According to r2SCAN+rVV10//rev-vdW-DF2, BHF2* → BF2* + H* on Rh(111) (remark: the same calculation in rev-vdW-DF2 missed its lab check; no saddle, as the path falls straight to the products; the slab's lower magnetic state isn't used; a reactant or product has no intact minimum) has an E_max(proposed path) − E(gas-phase reactant) of -0.13 eV. At the transition-state theory on r2SCAN+rVV10 level, a Ta adatom on Re(0001) (remark: this method missed its lab check on barriers; the prefactor is assumed, and may be tenfold off) shows an adatom hop rate per path along the easy diffusion direction at 25 °C of 6.6e+08 s⁻¹, an adatom hop rate per path along the easy diffusion direction at 100 °C of 5.2e+09 s⁻¹, an adatom hop rate per path along the easy diffusion direction at 250 °C of 5.9e+10 s⁻¹ and an adatom hop rate per path along the easy diffusion direction at 400 °C of 2.4e+11 s⁻¹. At the PBEsol level, the band of the skeletal bend at N bonded to two C, Hf and N (mixed with the skeletal bend at Hf bonded to two Cl, two N and two O; 2 modes per cell) at the reacting site after the step O-HfCl3* + Me2NNH2 → O-HfCl2(NHNMe2)* + HCl (earlier: HfCl4 binds at O-H and loses Cl as HCl) on hydroxylated (101) face of α-cristobalite SiO2 with 4.9 OH nm⁻² present as single silanols (1.6 nm² cell) (remark: not checked against measurements; the product may have lower forms) shows an IR intensity per cell from the dynamic dipole normal to the surface of 15 km/mol. According to r2SCAN+rVV10 on rev-vdW-DF2 geometries, an ordered monolayer of the thiol C18H38S (R-SH → RS* + ½ H2, R = octadecyl) on bare TiC(100) (5.36 molecules per nm², 1 per cell) (remark: this kind of calculation missed its lab check; such changes were mostly too negative) has a work function shift ΔΦ on coating of -2.22 eV. According to DD-PBE0 on HSE06 geometries, the tungsten–barium complex (W_Hf–Ba_Hf) in m-hafnium dioxide (charge -1, spin 1/2, about C1 symmetry, nucleus: Ba with 8 O at 2.36 to 3.36 Å, part of the defect, 3.69 Å from the atom with the most spin) (remark: the isotropic part lacks core polarization) has an isotropic ¹³⁷Ba hyperfine coupling a of -2.69 MHz and an anisotropic ¹³⁷Ba hyperfine parameter b (A∥ = a + 2b) of -0.82 MHz. According to r2SCAN, a Zn atom (bonded to 4 O; 3.40 Å from the defect) at interstitial H (charge +1; as a hydroxyl; nearest metals Zn at 2.3 Å, Ga at 2.5 Å, Ga at 2.6 Å, Zn at 2.7 Å and Ga at 3.1 Å) in amorphous oxide with a metal composition of In:Ga:Zn = 1:3:6 (remark: not checked against measurements; a learned potential made the glass; without the cell's charged background, about 0.2 eV higher per unit of positive charge; with the core hole its sign may differ) has a ΔE_B(Zn 1s, initial state) with respect to the pristine-film Zn average of -0.09 eV and a Zn 1s binding energy shift in the initial-state approximation, relative to the same atom without the defect of 0.04 eV. According to HSE06, a regular Si-N bond near the interface of nitrided SiO2 on the polar faces of 4H-SiC (0.3 Å into the amorphous SiO2 from interface 1, the Si face, (0001), of 4H-SiC against nitrided SiO2, total charge 0, reaction: Si-N + NH3 → Si-NH2 + H-N) (remark: one path at one site in one model; more than one step, with one saddle converged; not checked against measurements) has an E_TS − E_IS of 3.11 eV and a reverse activation energy of 0.84 eV. According to ωB97M-V/SMD//B3LYP-D4, the second intermediate in the aqueous cleavage of the Si-O bond of Si(OH)3-OC2H5 (a cluster model of deposited SiO2) by water (3 further explicit waters, in pure water, associative path; at this point: adduct) has a Wiberg bond index of the Si–O bond to the leaving group of 0.54, an IAO net charge q(Si) of the central atom of 1.86 e and an IAO charge on the leaving O of -0.74 e. According to r2SCAN+rVV10, free-standing SnO2 in the rutile structure (P42/mnm, (101) slab, thickness = 3 cation layers) (bare) (remark: not checked against measurements) has a cation-plane spacing d(1–2), numbered from the outermost plane, mean of top and bottom of 2.620 Å. At the r2SCAN level, a Ga atom (bonded to 5 O; 3.55 Å from the defect) at an O vacancy with one H 3.5 Å away (charge -1; as H on metal; the missing O was bonded to 2 Ga and 1 Zn; the metals nearest to the vacant site are Ga at 1.3 Å, Ga at 1.8 Å, Zn at 2.1 Å, Ga at 3.2 Å and Ga at 3.5 Å) in gallium zinc oxide (amorphous, 2 Ga per 1 Zn) (remark: such values missed their lab check; a learned potential made the glass; metals trap two of the electrons) shows a ⁷¹Ga QCC (C_Q) of -23.6 MHz and an EFG asymmetry parameter η of 0.61. According to DD-PBE0 on HSE06 geometries, silver incorporated on the silicon sublattice in beta-trisilicon tetranitride in P63/m (charge -1, spin 1, about Cs symmetry, nucleus: Ag with 4 N at 2.02 to 2.08 Å, part of the defect and with the most spin) has a site spin magnetisation (Voronoi-cell integration) of 0.636 electrons. According to r2SCAN, a free-standing 1.39 nm thick (0001) film of Ti in P63/mmc (6 atomic layers, 300 K, current along [1-100]) (remark: not checked against measurements; magnetic here, unlike the bulk, perhaps spuriously; functionals differ widely on its moments) has a ballistic-limit G/W (chemical potential shift Δμ = -0.2 eV) of 7.92 G₀/nm, a ballistic-limit G/W (chemical potential shift Δμ = -0.1 eV) of 8.81 G₀/nm, a ballistic-limit G/W (chemical potential shift Δμ = +0.1 eV) of 11.6 G₀/nm and a ballistic-limit G/W (chemical potential shift Δμ = +0.2 eV) of 15.4 G₀/nm.